Crystal  Symmetry  System  experimental value  Theory  Remark  E_form [eV/atom]
orthorhombic Fe2CoNiGe8  #71  -  -  vdW-DF2  doubtful: it includes the strain energy of another functional's geometry  0.1
orthorhombic Zr3CoSi2  #62  -  -  HSE06  doubtful: it includes the strain energy of another functional's geometry  -0.7
Bi2Sb2STe5  Cm  sheet, 1 layer  -  SCAN  doubtful: it includes the strain energy of another functional's geometry  -0.1
orthorhombic AgCu5  #65  -  -  r2SCAN  -  0.1
Zr4Sb2AsP  P-3m1  -  -  r2SCAN  doubtful: it includes the strain energy of another functional's geometry  -1.2
trigonal Y3PdAg2  #164  -  -  r2SCAN  -  -0.5
tetragonal BaCaPb  #129  -  -  r2SCAN  -  -0.8
monoclinic Ba5As2  #15  -  -  optB88-vdW  doubtful: it includes the strain energy of another functional's geometry  -0.8
GaSn2As  I-42d  -  -  r2SCAN+SOC  -  -0.1
rhombohedral ZrTe2  #166  two-dimensional (2D) nanosheet, 1 monolayer  -  HSE06+D3(BJ)  doubtful: it includes the strain energy of another functional's geometry  -0.8
monoclinic Sc4Ga2Ge3O15  #9  -  -  r2SCAN  -  -2.7
orthorhombic Mg3Y2Co2  #65  -  -  PET-OMat-S (machine-learned potential)  -  -0.2
hexagonal Co2Al5  #194  -  formation enthalpy -70 kcal/mol (298 K)  vdW-DF-cx  doubtful: it includes the strain energy of another functional's geometry  -0.5
orthorhombic Cu2HgSnSe2S2  #42  -  -  MACE-MPA-0 (machine-learned potential)  -  -0.3
hexagonal Ti3Ni13  #187  -  -  PBEsol  -  -0.4
SrRu2O6  P-31m  -  -  LDA  -  -1.8
Zr2TaGe6  C222  -  -  TPSS  doubtful: it includes the strain energy of another functional's geometry  -0.5
tetragonal MgNb2Ir3  #123  -  -  mBEEF  doubtful: it includes the strain energy of another functional's geometry  -0.5
hexagonal Mg2CoSn  #194  -  -  r2SCAN  -  0.0
monoclinic La3YRu4Pb4Si4  #8  -  -  PET-OMat-S (machine-learned potential)  -  -0.6
rhombohedral Cs2RbAg3As2  #166  -  -  LDA  -  -0.3
monoclinic ZrTeS4  #12  two-dimensional (2D) nanosheet, 1 monolayer  -  MS-B86bl  doubtful: it includes the strain energy of another functional's geometry  -0.7
tetragonal Sc5Sb4Te  #87  -  -  PBEsol  -  -1.1
tetragonal ZrTa4C5  #139  -  -  HSE06  doubtful: it includes the strain energy of another functional's geometry  -0.8